Crystal; Space group; Method; Remark; Calculated band gap E_g [eV]
CsAgHfF₆; #156; DFT-r2SCAN; -; 3.92
Ta₆TeSe₂; #12; DFT-HSE06; -; 0.00
wurtzite magnesium monosulfide; #186; DFT-r2SCAN; -; 4.15
potassium metaantimonate; #227; DFT-HSE06; -; 3.22
Li₂TcO₃; #12; DFT-PBE; -; 0.37
Li₈Tc₆O₂₅; #1; DFT-r2SCAN; -; 1.69
HfNi2CuBe2; Cmmm; DFT-r2SCAN; -; 0.00
KAlH4; F-43m; DFT-HSE06; -; 5.69
(C3H3N3)2(I2); C2/m; DFT-HSE06; -; 3.60
cesium trichlorovanadate(II); #194; DFT-HSE06; -; 4.36
scandium oxyiodide; #59; DFT-HSE06; -; 3.14
Li₂Fe₃O₅; #2; DFT-r2SCAN; -; 0.00
Li₂Co₂(SO₄)₃; #5; r2SCAN+U; -; 4.00
KAgPtF₆; #156; DFT-r2SCAN; -; 2.87
SiBrF₃; #160; DFT-HSE06; -; 6.74
Tb₂(O₂)₃; #167; DFT-HSE06; 4f levels left out; 5.73